DFT results

DD-r2SCAN + one-dimensional multiphonon theory with HSE06 coupling gives the Si vacancy (V<sub>Si</sub>) in Si<sub>2</sub>N<sub>2</sub>O (Cmc2<sub>1</sub>) (N↑ − N↓ equivalent to 1 μB at q = -1 and 0 μB at q = -2, higher-lying local minimum at q = -2) (remark: one charge is never the lowest (negative U); from an extrapolated curve; other routes probably dominate; such values missed their lab check badly, and real capture can be far faster) a hole capture cross-section σ<sub>p</sub> at 300 K via direct multiphonon emission, defect charge q = -2 before capture of 1.5e-20 cm².

PBE0-D3(BJ)/SMD//B3LYP-D4 with no outer waters gives the aqueous conversion of [Fe(CH3N5)2(OH)2(H2O)2]⁺ (distorted octahedral, sextet, ligand bound by 2 ring N, protonated at ring N ×2) to [Fe(CH3N5)2(OH)2(H2O)]⁺ (trigonal bipyramidal, sextet, ligand bound by 2 ring N, protonated at ring N ×2) (balanced by liquid water; ligand, in any protonation state: 5-aminotetrazolate) (remark: not checked against measurements) a standard Gibbs energy change (ΔG°, 25 °C) of 3.5 kJ/mol.

r2SCAN ΔSCF on r2SCAN+rVV10 geometries predicts that a C atom (in C2F3O2; bonded to 2 O and C) of reacted CF3COOH (split into C2F3O2 (on Al) and H (on O)) on clean (0001)-oriented α-Al<sub>2</sub>O<sub>3</sub> surface (surface coverage 0.73 nm⁻²) (remark: not checked against measurements; other products may be lower) has an initial-state C 1s binding energy shift with respect to C bound to 2 O and another C in gaseous CF<sub>3</sub>COOH of -0.38 eV.

r2SCAN-D4/SMD//B3LYP-D4 gives aqueous V-O scission with HF<sub>2</sub>⁻ as the etching species (VO(OH)<sub>2</sub>-OVO(OH)<sub>2</sub> cluster for V<sub>2</sub>O<sub>5</sub>) (3 extra explicit H2O, [etchant] = 1 M, incoming ligand coordinates to the metal first) (remark: this method missed its lab check; includes the metal's uptake of water; the metal may hold too few waters; forms with a further bridge, which can be much lower, were left out) a free energy of the pre-reaction complex with respect to the isolated reactants at 25 °C of -2.6 kJ/mol, a ΔG at 25 °C from the separated reactants to the first transition state (V–F bond formation with hydrogen transfer) of 16.4 kJ/mol, a Gibbs free energy at 25 °C of intermediate Int1 (after the metal binds a new ligand other than water, before bond cleavage) referenced to the infinitely separated reactants of -25.8 kJ/mol, a free energy of the second transition state (V–F bond formation and hydrogen transfer) with respect to the isolated reactants at 25 °C of -5.6 kJ/mol, a relative Gibbs energy ΔG of INT2 (bond uncleaved, incoming non-water group bound to the metal, 25 °C, separated reactants as zero) of -11.4 kJ/mol and a Gibbs free energy of TS3 (V-O bond cleavage) relative to the separated reactants at 25 °C of -0.5 kJ/mol.

HSE06 on r2SCAN geometries predicts that an O atom (bonded to 2 In and 2 Zn; 3.36 Å from the defect) at an O vacancy holding one H (charge -1; as H on metal; the missing O was bonded to 2 In and 2 Zn; nearest metals In at 1.7 Å, Zn at 1.8 Å, In at 2.1 Å, Zn at 2.3 Å and Ga at 3.4 Å) in low-density amorphous InGaZnO<sub>4</sub> (5.24 g/cm³) (remark: such values missed their lab check; a learned potential made the glass; it may ionize in a larger cell; metals trap two of the electrons, and in HSE06 such forms are almost never as stable as charge +1) has a ¹⁷O C_Q of 2.17 MHz.

DFT (r2SCAN) predicts that an O atom (bonded to 4 In; 2.82 Å from the defect) at an O vacancy holding two H (charge 0; as two H on metals; the missing O was bonded to 2 In and 2 Zn; nearest metals Zn at 2.0 Å, In at 2.1 Å, In at 2.2 Å, Zn at 2.5 Å and Zn at 3.4 Å) in amorphous InGaZnO_x (In/Ga/Zn molar ratio 2/1/1) (remark: not checked against measurements; a learned potential made the glass; with the core hole its sign may differ) has an initial-state O 1s core-level binding energy shift relative to the O average in the defect-free film of 0.07 eV and a change in the atom's initial-state O 1s binding energy on introducing the defect of 0.09 eV.

DFT (PBEsol) predicts that polar orthorhombic ZrO<sub>2</sub> (space group Pca2_1) with compensating V_O on 1.56% of O sites and La on 6.25% of cation sites, the dopants filling adjacent cation planes normal to the b axis in turn (no external stress, supercell composition Zr<sub>30</sub>La<sub>2</sub>O<sub>63</sub>) (remark: not checked against measurements) has a lattice parameter a of 5.285 angstrom, a lattice constant b of 5.079 angstrom and a c-axis length of 5.112 angstrom.

DFT (PBEsol) predicts that In-Gd co-doped wurtzite AlN with 12.5% In and 12.5% Gd on the cation sites (0 GPa, Al<sub>36</sub>In<sub>6</sub>Gd<sub>6</sub>N<sub>48</sub> quasirandom supercell, single configuration) has a √(C<sub>33</sub>^D/ρ) of 7.93 km s⁻¹.

harmonic transition-state theory on r2SCAN+rVV10//rev-vdW-DF2 gives the reaction Co(Me-amd)* + H* → Co* + HMe-amd* on Al/Co-terminated CoAl(110) (HMe-amd: N,N'-dimethylacetamidine, Me-amd: N,N'-dimethylacetamidinate) (remark: the same calculation in rev-vdW-DF2 missed its lab check on barriers; the energy of spin polarization is rev-vdW-DF2's; the program warned about an electronic state; may be too high, as its change with spin is borrowed; the slab's lower magnetic state isn't used) a log10 of the site-normalized forward rate constant in s⁻¹ at unit coverages, 200 °C of -5.0, a log10 of the site-normalized forward rate constant in s⁻¹ at unit coverages, 300 °C of -1.7, a log10 of the site-normalized forward rate constant in s⁻¹ at unit coverages, 400 °C of 0.6 and a log10 of the reverse rate coefficient in s⁻¹ per surface site at 300 °C, for unit coverages of the reacting species of 5.1.

HSE06 on r2SCAN geometries predicts that an O atom (neighbours Ga at 1.87 Å (which has 4 O), Ga at 1.89 Å (3 O), Ga at 1.93 Å (4 O); 2.81 Å from the defect) at an O vacancy (charge +1; the missing O was bonded to 2 Ga and 1 Zn; nearest metals Ga at 1.8 Å, Zn at 2.1 Å, Ga at 2.6 Å, Zn at 3.2 Å and Ga at 3.5 Å) in amorphous gallium zinc oxide with an atomic Ga:Zn ratio of 1:1 (remark: a learned potential made the glass; this form is never the stable one in HSE06) has a spin-up minus spin-down s-electron count in the atomic PAW sphere of 0.007 electrons and a spin-up minus spin-down p occupancy of the atom's PAW sphere of 0.038 electrons.

transition-state theory on HSE06-D3(BJ)//r2SCAN+rVV10 gives the etch step (*Ge)2(*SiH)GeH + HF(g) + HF(g) → (*Ge)2(*SiH)GeF + HF(g) + H2(g) (HF replacing H, with a second HF as the proton's relay) on Si<sub>0.5</sub>Ge<sub>0.5</sub>(100)(2×1) with one H per dimer atom (A = 1.22 nm² per surface cell) (remark: r2SCAN+rVV10 missed its lab check on barriers; one random arrangement of the alloy) a log10 of the surface reaction rate constant in s⁻¹ at 25 °C, from the adsorbed state of -7.0, a log10 of the surface reaction rate constant in s⁻¹ at 250 °C, from the adsorbed state of 0.9 and a log10 of the surface reaction rate constant in s⁻¹ at 600 °C, from the adsorbed state of 5.1.

DFT (r2SCAN) gives an O atom (neighbours Ga at 1.85 Å (which has 4 O), Ga at 1.86 Å (5 O), In at 2.23 Å (6 O)) in amorphous In-Ga-Zn oxide (In:Ga:Zn = 1:2:1) (defect-free, quenched sample 1) (remark: not checked against measurements; a learned potential made the glass) an initial-state O 1s core-level binding energy shift relative to the O average in the defect-free film of -0.21 eV.